Computed values

formula & case & functional & remark & non-dissociative adsorption energy (negative if bound) [eV] \\
\hline
methylated amorphous SiO2 (a model of SiOCH), with 2.8 Si-CH3 and 1.4 OH per nm² & TaCl5 adsorbed on a full inhibitor layer of (dimethylamino)trimethylsilane (bound by SiMe3(NMe2) + H* → SiC3H9* + C2H7N; 0.7 per nm²), 1.45 nm² cell & HSE06-D3(BJ)//r2SCAN+rVV10 & not checked against measurements; one patch of a glass that a learned potential made; the slab may have a lower form & -0.73 \\
amorphous Si3N4 with 4.3 NH2 and 4.3 NH per nm² & tricarbonyl(1,3-cyclohexadiene)ruthenium adsorbed on a full inhibitor layer of acetylacetone (enol) (bound by Hacac + NH2* → C5H7O2* + NH3; 3.4 per nm²), less one molecule per cell,, 1.16 nm² cell & HSE06-D3(BJ)//r2SCAN+rVV10 & not checked against measurements; one patch of a glass that a learned potential made; the slab has a lower form & -0.76 \\
bare W(110) & tetrakis(dimethylamido)hafnium adsorbed on a full inhibitor layer of bis(dimethylamino)dimethylsilane (bound by SiMe2(NMe2)2 → SiC4H12N* + C2H6N*; 1.3 per nm²), less one molecule per cell,, 1.48 nm² cell & optB88-vdW//r2SCAN+rVV10 & not checked against measurements & -2.12 \\
clean Ru(0001) surface & H2 adsorbed on a full inhibitor layer of ethanol (bound by EtOH → C2H5O* + ½ H2; 5.7 per nm²), 1.57 nm² cell & rev-vdW-DF2//r2SCAN+rVV10 & r2SCAN+rVV10 missed its lab check on layers' densities and losses; includes a rearrangement of the surface; the adsorbed molecule has a nearly broken bond & -0.09 \\
a-Al$_{2}$O$_{3}$ (7.2 OH/nm²) & MoCl5 adsorbed on a full inhibitor layer of benzotriazole (bound by benzotriazole + OH* → C6H4N3* + H2O; 3.6 per nm²), 1.11 nm² cell & rev-vdW-DF2//r2SCAN+rVV10 & not checked against measurements; includes a rearrangement of the surface; one patch of a glass that a learned potential made; the slab has a lower form & -0.53 \\